Simulation summary

- amorphous InGaZnO4, Zn atom (with a share of the trapped electrons; neighbours O at 1.89, 1.98 and 2.00 Å; nearest metal In at 2.68 Å; 2.27 Å from the defect) at an O vacancy holding one H (charge -1; as H on metal; the missing O was bonded to 1 In, 1 Ga and 2 Zn; nearest metals Ga at 2.0 Å, In at 2.1 Å, Zn at 2.3 Å, Zn at 2.4 Å and In at 3.6 Å): HSE06 on r²SCAN geometries (remark: such values missed their lab check; a learned potential made the glass; it may ionize in a larger cell; metals trap two of the electrons, and in HSE06 such forms are almost never as stable as charge +1) ⁶⁷Zn quadrupole coupling constant (C_Q) -25.6 MHz, quadrupolar asymmetry parameter ηQ 0.34